DFT results

RPBE//rev-vdW-DF2 predicts that cyclo[CH(SiI)CHCHCHCH]* → Cp(ads) + SiI* on the Si-terminated (111) surface of NiSi2 (remark: not checked against measurements) has a surface reaction energy ΔE, each adsorbate in its own cell of 0.07 eV.
HISS + transition-state theory with r2SCAN prefactors gives an interstitially incorporated H2 molecule in amorphous gallium-zinc oxide (Ga:Zn molar ratio of 1:1) (mean over sites beside voids) (remark: a learned potential made the glass; not checked against measurements) a log₁₀(k/s⁻¹), H2 to M–H + hydroxyl via the lowest barrier, charge state 0, 100 °C of 2.3, a log₁₀(k/s⁻¹), H2 to M–H + hydroxyl via the lowest barrier, charge state 0, 250 °C of 5.0 and a log₁₀(k/s⁻¹), H2 to M–H + hydroxyl via the lowest barrier, charge state 0, 400 °C of 6.5.
HSE06 on r2SCAN geometries gives cleavage on the (210) plane of elemental silicon (Fd-3m) (with a stepped cut in a cell of 6.66 × 10.18 Å at 103°) (remark: not checked against measurements) an ideal work of separation to form two relaxed surfaces in the most favorable configuration found with r2SCAN of 3.27 J/m2.
r2SCAN+rVV10 on rev-vdW-DF2 geometries predicts that an ordered monolayer of the carboxylic acid C11H5F17O2 (R-COOH → RCOO* + H*, R = 1H,1H,2H,2H-perfluorodecyl, H* on a surface anion) on bare monoclinic ZrO2(-111) substrate (3.38 molecules per nm², 3 per cell) (remark: not checked against measurements) has an energy of reaction per attached molecule starting from the unfunctionalised substrate and the gas (negative if downhill) of -3.18 eV.
a collision-limit estimate on PBE0-D3(BJ) gives the gas-phase reaction IrI → Ir + I (remark: not checked against measurements; spin-orbit coupling is treated only roughly) a log10 of the upper limit to the high-pressure-limit rate constant (s⁻¹) at 200 °C of -13.4, a log10 of the upper limit to the high-pressure-limit rate constant (s⁻¹) at 300 °C of -8.5 and a log10 of the upper limit to the high-pressure-limit rate constant (s⁻¹) at 400 °C of -5.1.
r2SCAN+rVV10 gives a free-standing (100) film of 6 cation layers cut from monoclinic (P21/c) HfO2 (with 1 HF taken up on each face per 27 Å² cell) (remark: not checked against measurements) a mean surface M–(μ_2-OH) distance of 2.10 Å and a mean net Bader charge of OH bridging 2 cations at the surface of -0.63 e.
rev-vdW-DF2 predicts that the reaction cyclo[C(CCH)CCHCHCH]* → cyclo[C(CC)CCHCHCH]* + H* on Al/Co-terminated CoAl(110) (remark: this method missed its lab check) has a forward barrier E_a,fwd, referenced to the adsorbed reactant of 1.06 eV.
r2SCAN+rVV10//rev-vdW-DF2 predicts that Rh(C2H4)2Cp adsorbed on Rh(111) precovered with 5.7 NH per nm² (1.57 nm² cell) (remark: the same calculation in rev-vdW-DF2 missed its lab check on clean surfaces; the slab's lower magnetic state isn't used) has a formation energy (against Rh(C2H4)2Cp(g)) of -1.06 eV.
transition-state theory on optB88-vdW//r2SCAN+rVV10 gives bis(ethylcyclopentadienyl)ruthenium adsorbed on a full inhibitor layer of butyltrihydroxysilane (bound by Si(nBu)(OH)3 → SiC4H11O3* + ½ H2; 5.6 per nm²) on clean (100)-oriented TiN surface (1.78 nm² cell) (remark: not checked against measurements; its electronic state is in doubt; with estimated vibrations) a log10 of the rate coefficient for molecular desorption in s⁻¹ at 150 °C of 11.7 and a log10 of the rate coefficient for molecular desorption in s⁻¹ at 250 °C of 13.0.
PBEsol ΔSCF on r2SCAN+rVV10 geometries predicts that a C atom (in CH2O; bonded to 2 H and O, and to O of the surface) of reacted HCHO (turned into CH3O2 (with OH from the slab, on Si)) on low-cristobalite SiO2 (101) facet terminated by single silanols at 4.9/nm² (coverage 0.61 per nm²) (remark: not checked against measurements; other products may be lower) has a shift in C 1s binding energy from that of C bonded to 2 H and O in HCHO vapor of -0.75 eV.
PBE0-D3(BJ)//ωB97X-D3(BJ) predicts that H-atom loss on electron ionization of gaseous SiH2FI (products: SiHFI⁺ + H + 2 e⁻) (remark: not checked against measurements) has a 0 K thermochemical limit for the reaction of 11.49 eV.
r2SCAN-D4//ωB97X-D3(BJ) gives the gas-phase dissociative electron attachment e⁻ + Si(CF3)Cl3 → Si(CF3)Cl2⁻ + Cl (remark: not checked against measurements) a 0 K thermochemical limit for the reaction of 1.80 eV.
HSE06 on r2SCAN geometries predicts that a Ga atom (bonded to 5 O; to 6 O without the defect; 2.83 Å from the defect) at interstitial H (charge -1; as H on metal; nearest metals Ga at 1.8 Å, In at 2.0 Å, Zn at 2.4 Å, In at 2.5 Å and Ga at 2.8 Å) in amorphous In-Ga-Zn oxide (In:Ga:Zn = 3:2:1) (remark: such values missed their lab check; a learned potential made the glass; usually not the lowest form at this charge; includes a lasting rearrangement of the glass) has a NQCC C_Q for Ga-71 of 17.8 MHz.
PBE0-D3(BJ)/SMD//B3LYP-D4 with 12 explicit outer waters predicts that the aqueous equilibrium [Au(H2O)2]⁺ + S2O3²⁻ ⇌ [Au(S2O3)(H2O)]⁻ + H2O (ligand, in any protonation state: thiosulfate) (remark: the same calculation in ωB97M-V/SMD missed its lab check; the method's mean absolute error on like measurements is 2.2 log units) has a log10 of the stability constant at 25 °C of 19.8.
r2SCAN gives about 10 Å of melt-quenched W2N sandwiched between fcc Ir(111) contacts (the lowest in energy of 3 small samples, listed from the bottom up, close-packed rows parallel, the two leads aligned) (remark: this method missed its lab check; a learned potential made the glass) a rigid work of separation at the weakest rigid cut of 4.04 J/m2, a relaxed W_sep, weakest rigid-cut plane of 3.89 J/m2, a W_sep (rigid), lower Ir to W2N of 6.57 J/m2 and a rigid W_sep at the W2N/upper Ir interface of 6.76 J/m2.
transition-state theory on optB88-vdW//r2SCAN+rVV10 gives the reaction BuSH → SBu* + H* (by S-H scission, on the surface's metal atoms; BuSH = butanethiol) on Cu(100), with half a layer of Cl in fourfold hollows (c(2×2)) (1.01 nm² cell, gas at 10 Pa) (remark: r2SCAN+rVV10 missed its lab check on sticking probabilities; assumes that the H is carried off; other bonds change too; with estimated vibrations) a log10 of the net rate per site in s⁻¹ at 150 °C, ignoring competing reactions of -14.1, a log10 of the net rate per site in s⁻¹ at 250 °C, ignoring competing reactions of -11.6, a log10 of the net rate per site in s⁻¹ at 350 °C, ignoring competing reactions of -10.0 and a log10 of the net rate per site in s⁻¹ at 450 °C, ignoring competing reactions of -8.7.
r2SCAN gives an In atom (bonded to 6 O; to 5 O without the defect; 2.85 Å from the defect) at interstitial H (charge -1; as a hydroxyl; nearest metals Zn at 2.5 Å, Ga at 2.7 Å, In at 2.9 Å, Ga at 3.3 Å and Ga at 3.6 Å) in low-density a-InGaZnO4 (ρ = 5.24 g/cm³) (remark: such values missed their lab check, which had only other elements; a learned potential made the glass; metals trap two of the electrons, and in HSE06 such forms are almost never as stable as charge +1; includes a lasting rearrangement of the glass) a C_Q (e²qQ/h) of ¹¹⁵In of 187 MHz and an EFG asymmetry parameter η of 0.78.
HSE06-D3//r2SCAN+rVV10 gives N2H4 on a single free h-BN sheet (coverage 0.74 per nm², intact) (remark: not checked against measurements) an adsorption energy, defined as E(adsorbate/surface) − E(surface) − E(free adsorbate) of -0.22 eV.
rev-vdW-DF2 predicts that the elementary step Al(CH3)2Cl* → Al(CH3)2* + Cl* on the Al-terminated (001) surface of θ-phase CuAl2 at a preadsorbed N coverage of 10.9 nm⁻² (1.46 nm² cell) (remark: this method missed its lab check on clean surfaces' barriers; the surface itself rearranges; may include a further rebuilding of the surface) has a forward barrier E_a,fwd, referenced to the adsorbed reactant of 0.88 eV and a reverse barrier referenced to the products adsorbed separately of 0.14 eV.
r2SCAN gives monoclinic HfO2 (P21/c) alloyed with Sn at 12.5% of the metal sites (stress-free, one quasi-random Hf28Sn4O64 cell) (remark: not checked against measurements) a smallest of the three pseudocubic lattice parameters of 5.116 Å, an intermediate axis length of the pseudocubic unit cell of 5.161 Å and a longest edge of the pseudocubic cell of 5.316 Å.
r2SCAN+rVV10 gives the reaction Mo(CO)6 → Mo(CO)5* + CO* at a full inhibitor layer of pivalic acid (bound by tBuCOOH → C5H9O* + O* + ½ H2; 2.6 per nm²) on Mo (110), bare (1.54 nm² cell) a Bader charge of the reacting C atom at the transition state of 0.73 e.
PBE0-D3(BJ) gives the gas-phase reaction InH2I → InHI + H (remark: not checked against measurements) a bond dissociation energy at 298 K (as an enthalpy) of 271.7 kJ/mol and a reaction entropy change at 298 K, 1 bar of 119 J/(mol K).
r2SCAN+rVV10 predicts that the reaction [C2H5O]* + Ru(tmm)(CO)3 → [C2H5O]Ru(tmm)(CO)2* + CO (Ru(tmm)(CO)3 = tricarbonyl(trimethylenemethane)ruthenium) at a full inhibitor layer of ethanol (bound by EtOH + OH* → C2H5O* + H2O; 5.6 per nm²), less one molecule per cell, on Cu2O(100) with 5.6 bridging OH per nm² (a model of copper's native oxide) (1.43 nm² cell) (remark: not checked against measurements; a higher saddle may lie on the way; a surface atom is drawn up, over an unknown barrier; an unconfirmed saddle) has a transition-state energy relative to the separated reactants of 2.07 eV and a barrier height measured from the adsorbed state of 2.71 eV.
transition-state theory on rev-vdW-DF2//r2SCAN+rVV10 gives the reaction N-H* + HfCp(NMe2)3 → N-Hf(C5H5)(NMe2)2* + HNMe2 (HfCp(NMe2)3 = (cyclopentadienyl)tris(dimethylamido)hafnium) on amorphous Si2N2O with 1.7 NH2, 3.4 OH and 3.4 NH per nm² (1.18 nm² cell, gas at 10 Pa) (remark: this method missed its lab check on sticking probabilities; a lower path may exist; its edge-sharing tetrahedra may be unusually reactive; one patch of a glass that a learned potential made; the slab has a lower form; with estimated vibrations) a log10 of the forward rate constant from the adsorbed state (s⁻¹) at 250 °C of 6.7.